We ran PBEsol on KMgCuSe2 (space group P2/c) and found that its mean distance from Cu to its 2 nearest neighbours is 2.248 Å.
When MgCu3S2Te2 (space group C2) is calculated with PBEsol, the mean distance from Cu to its 2 nearest neighbours is 2.225 Å and the mean distance from Mg to its 2 nearest neighbours is 2.411 Å.
We ran r2SCAN on Ba2Cu3AgO4 (space group C2/m) and found that its mean distance from Cu to its 2 nearest neighbours is 1.831 Å and its mean distance from Ag to its 2 nearest neighbours is 2.091 Å.
We ran PBEsol on K8CoCuP4 (space group P2/m) and found that its mean distance from Cu to its 2 nearest neighbours is 2.159 Å and its mean distance from Co to its 2 nearest neighbours is 2.119 Å.